- hexagonal Cd1 Ge1 Yb1 (space group P-62m): r2SCAN imaginary part of the interband dielectric function at 3 eV 20, imaginary part of the interband dielectric function at 5 eV 5.7